{"formula": "AlCuI4", "sg": "I-4, tetragonal", "xc": "PBE", "formation energy from the elements [eV/atom]": -0.52}
{"formula": "O6TeTl2", "sg": "P-31m, trigonal", "xc": "r2SCAN", "D_calc [g/cm^3]": 9.06, "formation energy with respect to competing phases [meV atom⁻¹]": 159, "cohesive energy (E_coh) [eV/atom]": 3.40, "Fermi-level density of states [per eV per atom]": 0.09}
{"formula": "CoF7FeRb", "sg": "P4mm, tetragonal", "xc": "r2SCAN", "calculated direct gap Eg^dir [eV]": 1.16}
{"formula": "Cs2F6HgMg", "sg": "Fm-3m, cubic", "xc": "PBE0", "total magnetic moment per atom [Bohr magnetons per atom]": 0.00}
{"formula": "AgBaSb2Zn", "sg": "P4/nmm, tetragonal", "xc": "r2SCAN", "bulk modulus B [GPa]": 43}
{"formula": "MgNaPt2Zn4", "sg": "P4/mmm, tetragonal", "xc": "r2SCAN", "total magnetic moment per atom [Bohr magnetons per atom]": 0.00}
{"formula": "BiSbSe2Te", "sg": "R3m, rhombohedral", "xc": "r2SCAN+D4", "formation energy from the elements [eV/atom]": -0.32}
{"formula": "half-Heusler BiCoZr", "xc": "r2SCAN", "volume per atom [Å3/atom]": 19.7}